DFT results

Task: estimate the ωB97M-V/SMD//B3LYP-D4 with no outer waters result for the aqueous equilibrium [Ga(C2H4NO2)2(H2O)2]⁺ + C2H4NO2⁻ ⇌ [Ga(C2H4NO2)3] + 2 H2O (ligand, in any protonation state: glycinate) (remark: this method missed its lab check; the method's mean absolute error on like measurements is 9.3 log units).
Answer: binding constant expressed as log10 K at 25 °C 17.0 and ΔG° of reaction at 25 °C -97.0 kJ/mol

Q: What does r²SCAN-D4/SMD//B3LYP-D4 with 12 explicit outer waters give for the aqueous equilibrium [Ga(C6H5N3)(H2O)5]³⁺ + C6H5N3 ⇌ [Ga(C6H5N3)2(H2O)4]³⁺ + H2O (ligand, in any protonation state: benzotriazole) (remark: the same calculation in ωB97M-V/SMD missed its lab check; the method's mean absolute error on like measurements is 2.9 log units)?
A: The binding constant expressed as log10 K at 25 °C is 0.6.